We ran DFT-HSE06 on a neutral C vacancy defect (v$_{C}$) (next to 4 Ti and 2 W) in WTiC$_2$ (tungsten titanium carbide) (Pmm2, #25) (32-atom cell) and found that its density of states within about 0.4 eV of the Fermi energy is 0.525 states/eV per atom.
When neutral antisite Rh on the Ga sublattice (Rh$_{Ga}$) in intermetallic RhPdZnGa (P4mm, #99) (32-atom cell) is calculated with DFT-PBEsol, the density of states within about 0.4 eV of the Fermi energy is 0.371 states/eV per atom.
We ran DFT-PBEsol on intermetallic RhPt$_8$Al$_2$ (C2/m, #12) and found that its density of states within about 0.4 eV of the Fermi energy is 0.841 states/eV per atom, its arithmetic mean of the Voigt and Reuss shear moduli is 81.79 GPa, its Young's modulus (Voigt–Reuss–Hill average) is 221.6 GPa, its Poisson's ratio (Voigt–Reuss–Hill average) is 0.355, its longitudinal sound velocity v$_l$ (polycrystalline) is 4.526 km s⁻¹ and its polycrystalline transverse sound velocity is 2.147 km s⁻¹.
When FeIn$_2$O$_4$ (iron indium oxide) (I4$_1$/amd, #141) is calculated with LDA+U (remark: doubtful: the run may have ended in a false, metastable or unconverged electronic or spin state), the density of states within about 0.4 eV of the Fermi energy is 0.411 states/eV per atom and the spin polarisation of the electronic states near the Fermi level is -94.37 %.
When a B-on-O substitution (B$_{O}$) (site 1 of 2) in 6H-FeBaO$_3$ (P6$_3$/mmc, #194) (1 in 18) is calculated with DFT-HSE06 (remark: doubtful: the cell isn't fully relaxed), the density of states within about 0.4 eV of the Fermi energy is 0.000 states/eV per atom, the net spin magnetic moment per cell is 23 μ_B and the maximum site-projected spin moment is 4.105 μ_B.
When intermetallic MgAu$_2$Sn (P4/mmm, #123) is calculated with DFT-r2SCAN, the density of states within about 0.4 eV of the Fermi energy is 0.303 states/eV per atom.
We ran DFT-r2SCAN on Ge substituting for In in La6In2NO (Fm-3m) (1 in 8) and found that its density of states within about 0.4 eV of the Fermi energy is 0.529 states/eV per atom.
When SrLaAuGe (strontium lanthanum gold germanide) (F$\bar{4}$3m, #216) is calculated with r2SCAN+D3(BJ)+SOC, the density of states within about 0.4 eV of the Fermi energy is 0.293 states/eV per atom.
We ran optB88-vdW on ditungsten boride (W$_2$B) (I4/mcm, #140) and found that its density of states within about 0.4 eV of the Fermi energy is 0.553 states/eV per atom.
When neutral antisite Cu on the Mg sublattice (Cu$_{Mg}$) (next to 5 Cu and 3 Ir) in intermetallic Mg$_3$IrCu$_2$ (P$\bar{3}$m1, #164) (48-atom cell) is calculated with DFT-PBEsol, the density of states within about 0.4 eV of the Fermi energy is 0.324 states/eV per atom.
We ran DFT-PBEsol on a Cd-on-Zn substitution (Cd$_{Zn}$) (10-fold site) in intermetallic ZrCu$_2$Zn$_{10}$ (P$\bar{1}$, #2) (1 in 20) and found that its density of states within about 0.4 eV of the Fermi energy is 0.296 states/eV per atom.
When neutral antisite Ga on the N sublattice (Ga$_{N}$) in Ti$_4$CuGaN$_2$ (titanium copper gallium nitride) (P$\bar{6}$m2, #187) (32-atom cell) is calculated with WC, the density of states within about 0.4 eV of the Fermi energy is 0.601 states/eV per atom.